First-principles data

At the DFT (PBEsol) level, orthorhombic Ba4SeTe3 in Cmmm, no. 65 (+1.6% biaxial strain in the (001) plane) shows an energy relative to the unstrained cell of 3.878 meV/atom and a mean in-plane stress, positive in tension of 0.947 GPa.
At the DFT (PBEsol) level, tetragonal Ga3PAs2 in I-4m2, no. 119 (-1.2% biaxial strain in the (001) plane) shows an energy relative to the unstrained cell of 2.628 meV/atom and a mean in-plane stress, positive in tension of -1.539 GPa.
According to MS-B86bl, AgF in P63/mmc (+2.4% biaxial strain in the (0001) plane) has an energy relative to the unstrained cell of 0.976 meV/atom and a mean in-plane stress, positive in tension of 0.653 GPa.
At the PET-MAD-S 1.6 (machine-learned potential) level, A15 V3Ga in Pm-3n (-1.5% biaxial strain in the (001) plane) shows an energy relative to the unstrained cell of 1.940 meV/atom and a mean in-plane stress, positive in tension of -1.772 GPa.
According to r2SCAN meta-GGA, CdGeP2 chalcopyrite (-2% biaxial strain in the (110) plane) has an energy relative to the unstrained cell of 8.143 meV/atom and a mean in-plane stress, positive in tension of -2.936 GPa.
According to SevenNet-0 (machine-learned potential), orthorhombic NbMo2Si6 in C222, no. 21 (+2% biaxial strain in the (001) plane) has an energy relative to the unstrained cell of 7.063 meV/atom and a mean in-plane stress, positive in tension of 3.926 GPa.
According to DFT (PBEsol), CuInSiS4 in I-4 (-0.5% biaxial strain in the (001) plane) has an energy relative to the unstrained cell of 0.144 meV/atom and a mean in-plane stress, positive in tension of -0.220 GPa.
According to r2SCAN+rVV10, rhombohedral Mg4SnSe2Te3 in R3m, no. 160 (-2% biaxial strain in the (0001) plane) has an energy relative to the unstrained cell of 6.691 meV/atom and a mean in-plane stress, positive in tension of -2.212 GPa.
According to DFT (PBEsol), monoclinic Ba3Sr3P3ICl2 in Cm, no. 8 (-1.2% biaxial strain in the (001) plane) has an energy relative to the unstrained cell of 1.803 meV/atom and a mean in-plane stress, positive in tension of -0.735 GPa.
At the MACE-MPA-0 (machine-learned potential) level, orthorhombic TaPd5 in Cmmm, no. 65 (+2.4% biaxial strain in the (010) plane, other dimensions held) shows an energy relative to the unstrained cell of 21.91 meV/atom and a mean in-plane stress, positive in tension of 8.789 GPa.
At the revTPSS level, AlN (-0.75% biaxial strain in the (11-20) plane) shows an energy relative to the unstrained cell of 1.501 meV/atom and a mean in-plane stress, positive in tension of -2.973 GPa.
According to PET-MAD-S 1.6 (machine-learned potential), orthorhombic VPd2 in Immm, no. 71 (-0.8% uniaxial strain along [001]) has an energy relative to the unstrained cell of 0.460 meV/atom and a uniaxial stress, positive in tension of -1.314 GPa.